Computed values

DFT (PBEsol) run on α-cristobalite SiO2(101) with 4.9 single silanols per nm², band of the Si-O stretch of OH bonded to Si (2 modes per cell) at the reacting site before the step Hf-O-H* + InMe3 → Hf-O-InMe2* + CH4 (earlier: HfCl4 binds at O-H and loses Cl as HCl, then H2O replaces the grafted group's Cl with OH, releasing HCl (three times)), 1.6 nm² cell (remark: such values missed their lab check in r2SCAN+rVV10) finished: intensity-weighted average harmonic wavenumber = 942 cm^-1
DFT (PBEsol) run on β-Si3N4(0001) with 6.0 NH2/nm² and 6.0 NH/nm², band of the free N-H stretch of weakly hydrogen-bonded NH2 bonded to Si (one mode per cell) at the reacting site before the step N-HfCl2(NH2)* + NH3 → N-HfCl(NH2)2* + HCl (earlier: HfCl4 binds at N-H and loses Cl as HCl, then NH3 replaces the grafted group's Cl with NH2, releasing HCl), 1.5 nm² per periodic cell (remark: such values missed their lab check in r2SCAN+rVV10) finished: harmonic frequency = 3472 cm^-1
DFT (r2SCAN) run on 4H-SiC (P63mc), Mg on Si's site next to vanadium (V, which isn't a vacancy) on Si's site, 4H polytype, charge -2, C1 symmetry, local vibrational mode: the 2nd highest of 4, mostly of atoms other than the defect's Mg, in a phonon gap (remark: its lab check passed, but had no case like this) finished: harmonic vibrational frequency = 704 cm^-1, harmonic mode frequency ω (defect Mg as ²⁶Mg instead of ²⁴Mg) = 702 cm^-1
r²SCAN+rVV10 run on Si(100)-(2×1):H with one H bonded to each Si of every dimer, gain peak (mostly the bend of CH bonded to two C and Ru) in the infrared difference spectrum (after less before, reacting groups only, field normal to the surface, 20 cm-1 line width) of the step Si-H* + Ru(EtCp)(dmpd) → Si-Ru(EtCp)* + Hdmpd (dmpd = 2,4-dimethylpentadienyl), 1.2 nm² per periodic cell (remark: the product may have lower forms) finished: harmonic frequency = 1328 cm^-1
DFT (r2SCAN) run on Ge, Bi-B pair (BiGe–BGe), at the measured lattice, charge 0, C3v symmetry, local vibrational mode: the 2nd highest of 2 finished: harmonic vibrational frequency = 465 cm^-1, harmonic vibrational frequency (64-site supercell, single k-point) = 472 cm^-1, harmonic vibrational frequency with the defect's ¹¹B replaced by ¹⁰B = 487 cm^-1
PBEsol at r²SCAN's lattice run on monoclinic ZrO2, Si-Ge pair (SiZr–GeZr), charge +1, C1 symmetry, local vibrational mode: the highest of 3, mainly a stretch of O-Si (remark: its lab check passed, but had no case like this) finished: harmonic vibrational frequency = 904 cm^-1
DFT (PBEsol) run on bare monoclinic HfO2(-111), band of the skeletal bend at N bonded to two C, Hf and Si (mixed with the skeletal bend at Si bonded to two C, N and O; one mode per cell) at the reacting site after the step SiMe2(NMe2)2 → SiMe2(NMe2)* + NMe2*, 1.3 nm² cell (remark: such values missed their lab check in r2SCAN+rVV10; the product may have lower forms) finished: harmonic frequency = 396 cm^-1
DFT (PBEsol) run on clean Ru(0001), band of the skeletal bend at CH bonded to two C and two Ru (mixed with the skeletal bend at CH bonded to two C and Ru; Ru-C stretch of CH bonded to two C and Ru; one mode per cell) at the reacting site before the step C5H5* → C5H4* + H* (earlier: Cp is adsorbed alone), 1.0 nm² per periodic cell (remark: such values missed their lab check in r2SCAN+rVV10) finished: harmonic frequency = 595 cm^-1
PBEsol at r²SCAN's lattice run on zinc-blende GaSb (F-43m), interstitial H, charge +1, C3v symmetry, local vibrational mode: the highest of 2, mainly a stretch of Sb-H (remark: rough, as the stretch pulls hard on its neighbours) finished: harmonic vibrational frequency (64-site supercell, single k-point) = 1689 cm^-1
rev-vdW-DF2 run on 2×1 reconstruction of clean Si0.75Ge0.25(001), band of the rock of PH2 bonded to Si (one mode per cell) at the reacting site after the step PH3(g) → PH2* + H* (at the two atoms of one dimer (bare Si and bare Si)), 2.4 nm² per periodic cell (remark: the product may have lower forms) finished: harmonic frequency = 668 cm^-1
PBEsol at r²SCAN's lattice run on GaN, Li-F pair (LiGa–FN), charge 0, Cs symmetry, local vibrational mode: the 2nd highest of 6, mostly of atoms other than the defect's Li and F (remark: may lie within the host's longitudinal optical band) finished: harmonic vibrational frequency (72-site supercell, single k-point) = 736 cm^-1
DFT (r2SCAN) run on hexagonal La2O3 (P-3m1), Ge on La's site next to N on O's site, charge 0, at a 4-fold site of O, C1 but nearly Cs symmetry, further mode above the host's phonon bands: the highest of 2, largest on an O with 1 Ge, 3 La, 5 O and 1 N as neighbours finished: harmonic vibrational frequency = 656 cm^-1